Crystal & Symmetry & Theory & Electron effective mass m* [mₑ] \\
\hline
CaCoO(AsO$_{4}$) & P2$_{1}$2$_{1}$2$_{1}$ & r²SCAN+U & 13.00 \\